orthorhombic ordered Cs0.5Rb0.5O (Imm2) by RPBE → enthalpy of mixing ΔH_mix from the Immm end members CsO and RbO 4.851 meV atom⁻¹